{"compound": "Y2O2CN2", "space_group": "P-3m1", "method": "r²SCAN", "gravimetric heat capacity at constant volume (298 K) [J/g·K]": 0.503}
{"compound": "MgAl2O4 (magnesium aluminum oxide)", "space_group": "P3m1", "method": "r²SCAN", "gravimetric heat capacity at constant volume (298 K) [J/g·K]": 0.805}